Simulation summary

1. wurtzite AlN (space group P63mc), Pd on Al's site, charge -2, spin 1/2, about Cs symmetry, nucleus: N with 3 Al at 1.79 to 1.82 Å and 1 Pd at 2.20 Å, 2.2 Å from the atom with the most spin, mean of 2 alike: HSE06 hybrid DFT a_iso(¹⁴N) 3.84 MHz, axial part b of the ¹⁴N hyperfine interaction (A∥ = a_iso + 2b) 2.68 MHz, e²Qq/h (¹⁴N) 0.94 MHz, η_EFG 0.53, Voronoi spin population of the atom 0.048 electrons, integrated s spin density inside the atomic PAW sphere 0.002 electrons